r2SCAN+rVV10 gives tetragonal CsTlGeBr2Cl2 (No. 107) an electron mass m* in the basal (ab) plane of 0.23 m0 and an electron effective mass along c of 8.6 m0. r2SCAN+rVV10 predicts that rhombohedral InTe (No. 160) has an electron mass m* in the basal (ab) plane of 0.28 m0 and an electron effective mass along c of 0.25 m0. When InTe (tetragonal, I4/mcm) is measured, the electron mass is 0.09 m_e.